DFT results

When a slab model of the monoclinic HfO₂ (100) surface (P21/c, free-standing, 6 cation layers) (with 3 H2O taken up on each face per 27 Å² cell) is calculated with HSE06 on r2SCAN+rVV10 geometries (remark: not checked against measurements; some molecules are loosely bound and turn easily; sensitive to the arrangement of H), the abs(E_vac(top face) − E_vac(bottom face)) is 1.24 eV and the Δ(E_vac − E_VBM) relative to the bare film (bulk VBM, mean of the two faces) is -0.77 eV.

When a slab model of the monoclinic ZrO₂ (-101) surface (P21/c, free-standing, 8 cation layers) (with 1 H2O taken up on each face per 35 Å² cell) is calculated with PBEsol on r2SCAN+rVV10 geometries (remark: not checked against measurements; sensitive to the arrangement of H), the abs(E_vac(top face) − E_vac(bottom face)) is 0.00 eV.

When a free-standing Hf₀.₅Zr₀.₅O₂ slab (parent phase: tetragonal P42/nmc, orientation: (112), cation layers: 8) (indexed on a 3.6 × 3.6 × 5.2 Å cell, Hf and Zr in alternate planes, with 4 H2O taken up on each face per 37 Å² cell) is calculated with r2SCAN on r2SCAN+rVV10 geometries (remark: not checked against measurements; it may have no barrier to the lower form; sensitive to the arrangement of H; only metastable), the abs(E_vac(top face) − E_vac(bottom face)) is 0.00 eV.